Computed values

CaPb4Se4S in I4/m by HISS (remark: doubtful: it includes the strain energy of another functional's geometry) → enthalpy of mixing ΔH_mix from the I4/m end members CaPb4S5 and CaPb4Se5 3.203 meV atom⁻¹
CaPb4Se2S3 in C2/m by HISS (remark: doubtful: it includes the strain energy of another functional's geometry) → enthalpy of mixing ΔH_mix from the I4/m end members CaPb4S5 and CaPb4Se5 7.335 meV atom⁻¹